DFT results

1. Ag2SiTe3 (Cmc21): r2SCAN+D3(BJ)+SOC theoretical direct band gap 0.776 eV